Calculated properties

At the DFT (PBEsol) level, an AlV4C2P(11-20) slab (#187) (film 5.9 angstroms in thickness) shows a density of states within about 0.2 eV of the Fermi energy of 0.913 states/eV per atom.